Computed values

| Formula | Symmetry | System | Theory | Cell length a [Å] | Cell parameter along the c axis [Å] | Theoretical density [g/cm^3] | Mean distance to the closest neighbouring atom [Å] | Shortest Lu–X distance (X in the first shell) [Å] | Maximum distance from Lu to its first-shell neighbors [Å] |
|---|---|---|---|---|---|---|---|---|---|
| La3Lu2O9Y | P3m1, trigonal | ε_[0001] = +1.5%, uniaxial | HSE06 | 3.760 | 18.13 | 7.477 | 2.324 | 2.193 | 2.231 |